When TiCoNiAl in P4mm is calculated with DFT-PBEsol, the ΔEf is -0.54 eV per atom.
Experimentally, AlAu2 (γ) has a formation enthalpy of -104.7 kJ/mol. We ran DFT (LDA) on MoSi2-type AlAu₂ in I4/mmm, No. 139 (remark: doubtful: it includes the strain energy of another functional's geometry) and found that its ΔEf is -0.37 eV per atom.
We ran PBE+D3 on BiIn₂Ag₃O₆ in C2/m, No. 12 and found that its ΔEf is -1.05 eV per atom.
When ZrSiO4 (phase not stated) is measured, the formation enthalpy is -2033.4 kJ/mol (298 K). When ZrSiO4 in P2 is calculated with SCAN (remark: doubtful: it includes the strain energy of another functional's geometry), the ΔEf is -3.28 eV per atom.
We ran DFT (LDA) on Zn₄MgO₅ in Imm2, No. 44 (remark: doubtful: it includes the strain energy of another functional's geometry) and found that its ΔEf is -1.85 eV per atom.
When Sn₃Ge₅ in Cm, No. 8 is calculated with DFT-PBEsol (remark: doubtful: it includes the strain energy of another functional's geometry), the ΔEf is 0.10 eV per atom.
When SiO2 (P3221) is measured, the formation enthalpy is -910.94 kJ/mol (alpha, 298 K). We ran PBE+D3 on alpha-quartz silicon dioxide in P3₂21, No. 154 (remark: doubtful: it includes the strain energy of another functional's geometry) and found that its ΔEf is -2.73 eV per atom.
When Nb₂Ti₅C₃N₄ in R3m, No. 160 is calculated with LAK (remark: doubtful: it includes the strain energy of another functional's geometry), the ΔEf is -1.30 eV per atom.
We ran PBEsol+D3(BJ) on Ga₂AlB₃N₃As₃ in P6̄2m, No. 189 and found that its ΔEf is 0.10 eV per atom.
When Cd5SSe4 in R3m is calculated with RPBE (remark: doubtful: it includes the strain energy of another functional's geometry), the ΔEf is -0.63 eV per atom.
We ran SevenNet-0+D3(BJ) (machine-learned potential) on Ti₃ZrO₈ in Cm, No. 8 and found that its ΔEf is -3.14 eV per atom.
When VTiSi₄ in P2₁/m, No. 11 is calculated with DFT (LDA), the ΔEf is -0.48 eV per atom.